DFT results

Al₂Mg₂Sr₃Li₂N₆ in Cm; DFT-r2SCAN; shear modulus 75 GPa; Young's modulus 182 GPa
PtCo₇As₁₆O₄₈ in C2/m; r²SCAN+U (remark: the magnetic order is undecided); net moment 0.04 μB per atom
CaLaMgSbO6 in Pc; DFT-r2SCAN; volume 12.3 Å³ per atom
orthorhombic TaBiO₄(010) surface; DFT-r2SCAN; ionization potential 5.59 eV